DFT results

Calculations on SrPbZrHfO6 [I-4] with PBEsol (remark: doubtful) yield a hole effective mass (harmonic mean over directions) of 1.661 m0.

With PBEsol0, we obtain for zinc-blende GaP a computed minimum direct energy gap of 3.362 eV. In experiments on it, the smallest direct gap is 2.89 eV.